Simulation summary

LAK on r2SCAN geometries gives an O atom (bonded to 3 In and 1 Zn at 1.97 to 2.37 Å) in amorphous InGaZnO4 of low density (4.75 g/cm³) (defect-free, quenched sample 6) (remark: such values missed their lab check; a learned potential made the glass) a ¹⁷O quadrupolar coupling constant C_Q of 2.63 MHz.